Computed values

[r2SCAN] GdMgCu (P-62m, No. 189): energy of formation = -0.17 eV per atom
[r2SCAN] Y2In3Sn3 (Pmmm, No. 47): energy of formation = -0.48 eV per atom